Simulation summary

1. ScGa3Al3N7 in No. 8, neutral missing Al atom (site 3 of 3), 42-atom host supercell: DFT (PBEsol) M_tot per cell 1 μB, maximum spin magnetic moment on a single atom 0.588 μB
2. 3R-YCuO2, Si at the O position, site fraction 1/14: DFT (PBEsol) M_tot per cell 2 μB, maximum spin magnetic moment on a single atom 0.322 μB
3. SrCuTaS4 in No. 11, Mg at the Cu position, site fraction 1/4: optB88-vdW M_tot per cell 0.999 μB, maximum spin magnetic moment on a single atom 0.437 μB
4. Al7P3As4 in No. 160, neutral Al on the As site (site 2 of 4), 56-atom host supercell: BEEF-vdW (remark: doubtful) M_tot per cell 0.222 μB, maximum spin magnetic moment on a single atom 0.021 μB
5. Al3N2P in No. 8, neutral missing P atom (site 2 of 2), 36-atom host supercell: SOGGA M_tot per cell 0.999 μB, maximum spin magnetic moment on a single atom 0.082 μB
6. Fe2NiAl3 in P4/mmm, Pb substituting for Al (next to 6 Al and 8 Fe), 1 in 12: DFT (r2SCAN) (remark: doubtful) M_tot per cell 2.665 μB
7. BeZn4S5 in No. 119, In at the Zn position (site 2 of 2), site fraction 1/20: r²SCAN+D3(BJ)-ATM M_tot per cell 1 μB, maximum spin magnetic moment on a single atom 0.247 μB
8. ordered Ga0.125Al0.875N in No. 38, neutral missing Al atom (site 3 of 5), 48-atom host supercell: TASK (remark: doubtful) M_tot per cell 1.002 μB
9. InVO4-V, Mn at the In position, site fraction 1/4: rMS-RPBEl M_tot per cell 4 μB, maximum spin magnetic moment on a single atom 3.628 μB
10. VNb4O12 in No. 1, Ti at the Nb position (site 2 of 4), site fraction 1/8: DFT (PBEsol) M_tot per cell 1 μB, maximum spin magnetic moment on a single atom 0.460 μB
11. Mg3MnN3 in P-3, neutral N vacancy, 42-atom cell: DFT (r2SCAN) M_tot per cell 1 μB, maximum spin magnetic moment on a single atom 3.224 μB
12. AgH2SO5 in No. 2, neutral missing H atom (site 1 of 2), 36-atom host supercell: DFT (PBEsol) M_tot per cell 0.997 μB, maximum spin magnetic moment on a single atom 0.424 μB
13. MgZn7S5Se3 in No. 8, neutral missing Zn atom (site 1 of 7), 32-atom host supercell: DFT (PBEsol) (remark: doubtful) M_tot per cell 0.389 μB, maximum spin magnetic moment on a single atom 0.071 μB
14. CdAs2 in No. 98, Mn at the As position, site fraction 1/16: PBEsol+SOC M_tot per cell 3.998 μB, maximum spin magnetic moment on a single atom 3.673 μB, max. abs. orbital moment on a single atom 0.024 μB
15. Ag2ZnCl4 in I-4, Se substituting for Cl, 5% Se: r²SCAN+D3(BJ) M_tot per cell 1 μB, maximum spin magnetic moment on a single atom 0.364 μB
16. MnBi2Te4 in No. 2, Ti at the Bi position (6-fold site), site fraction 1/8: DFT (PBEsol) (remark: not the ground state; doubtful: the moment doesn't fit the electron count, so bands are partly filled on this k-mesh) M_tot per cell 20.84 μB, maximum spin magnetic moment on a single atom 4.288 μB
17. Pb3Hf2TiO9 in No. 156, neutral Ti on the Pb site (site 1 of 3), 30-atom host supercell: DFT (r2SCAN) M_tot per cell 2.002 μB, maximum spin magnetic moment on a single atom 1.402 μB
18. AgMnInTe3 in P1, I substituting for Te (next to 1 Ag, 1 In and 2 Mn), 1 in 18: DFT (LDA) (remark: doubtful: the moment doesn't fit the electron count, so bands are partly filled on this k-mesh) M_tot per cell 0.873 μB, maximum spin magnetic moment on a single atom 4.624 μB
19. langasite-type Ba3Ga3Si2NbO14, K at the Ba position, site fraction 1/6: DFT (PBEsol) M_tot per cell 1 μB, maximum spin magnetic moment on a single atom 0.281 μB
20. Hf2Zr2VN5 in No. 166, O at the N position (next to 3 Hf and 3 Zr), site fraction 1/20: DFT (PBEsol) M_tot per cell 0.056 μB, maximum spin magnetic moment on a single atom 1.011 μB
21. NaLaHf2O6 in No. 44, Nb at the Hf position, site fraction 1/8: DFT (PBEsol) (remark: doubtful: the moment doesn't fit the electron count, so bands are partly filled on this k-mesh) M_tot per cell 0.778 μB, maximum spin magnetic moment on a single atom 0.301 μB
22. eulytine (Bi4Si3O12), Ni at the Bi position, site fraction 1/8: DFT (PBEsol) M_tot per cell 3 μB, maximum spin magnetic moment on a single atom 1.742 μB
23. MnPSe4 in No. 12, Cl at the Se position (next to 1 Mn and 2 P), site fraction 1/24: hybrid DFT (HSE06) M_tot per cell 14.41 μB, maximum spin magnetic moment on a single atom 3.613 μB
24. Al7P3As3Sb in No. 44, neutral missing P atom (site 2 of 3), 28-atom host supercell: DFT (r2SCAN) (remark: doubtful) M_tot per cell 0.125 μB, maximum spin magnetic moment on a single atom 0.014 μB